Task: estimate the SevenNet-l3i5 (machine-learned potential) result for Co2Ru3Si10 in No. 139 (remark: doubtful: it relaxed to a cell whose proportions differ from the given one's by over 8%; without LO-TO splitting).
Answer: highest-frequency Γ mode without LO–TO splitting 414 cm-1